With r2SCAN, we obtain for SrCaHf2O6 (I-42m) a computed smallest direct gap of 4.781 eV.